First-principles data

[MS-B86bl] TaTi2SnSe8 (tantalum titanium tin selenide) [P3m1], V_Se× defect (site 5 of 8), 36-atom host supercell, chemical potentials taken from the elemental phases (remark: doubtful: it includes the strain energy of another functional's geometry): energy of formation = 2.06 eV
[DFT-LDA] Pb3Zn2S5 (lead zinc sulfide) [Cm], S_Pb× defect (site 3 of 3), 30-atom host supercell, chemical potentials taken from the elemental phases (remark: doubtful: it includes the strain energy of another functional's geometry): energy of formation = 2.06 eV
[r²SCAN] PtPd2Al [Fmmm], neutral Al-on-Pd antisite (12-fold site), 32-atom cell, from the pure elements: energy of formation = -1.31 eV
[vdW-DF2] SrKBrI2 [Cmcm], V_I× defect, 30-atom host supercell, chemical potentials taken from the elemental phases (remark: doubtful: it includes the strain energy of another functional's geometry): energy of formation = 3.94 eV